[SevenNet-l3i5 (machine-learned potential)] trigonal PbHgSe2 [P3m1]: E_f = -0.31 eV atom⁻¹
[r²SCAN] orthorhombic NbZrTa2Si2 [Fmm2]: electron-phonon coupling constant λ = 0.441, electron mean free path λ (300 K) = 4.402 nm